crystal & space group & case & theory & result \\
\hline
Mo4TcSiB2 & Fmm2 & - & anisotropic Eliashberg theory in r2SCAN & superconducting temperature by anisotropic Eliashberg theory in r2SCAN, with any correction for spin-orbit coupling 12.9 K \\
Hf3P4 & I-43d & (321) slab & r²SCAN & surface energy 1.13 J/m2 \\
Cs2CdSnTe4 & C2/c & temperature: 300 & Boltzmann equation in r2SCAN & mean width of the phonons, as a share of their frequency, in r2SCAN at 300 K 13.6 % \\
TiNb2Cu & P4/nmm & (108) slab & r²SCAN & surface energy 2.11 J/m2 \\
Pb8Ti8O23 & Pm & - & r2SCAN+U & density 7.68 g/cm³; energy above competing phases 69 meV/atom \\
Sr2NiO4 & Fd-3m & - & r²SCAN & shear modulus 41 GPa; Young's modulus 108 GPa \\
YNb5C6 & C2/m & spin-orbit: if heavy & r2SCAN with the coupling to phonons & Sommerfeld coefficient γ in r2SCAN, with any correction for spin-orbit coupling 16.12 mJ/(mol K²) \\
HfTa3N4 & P-6m2 & - & r²SCAN & density 14.63 g/cm³; energy above competing phases 150 meV/atom; cohesive energy 7.52 eV/atom; states at Fermi level 0.42 per eV per atom \\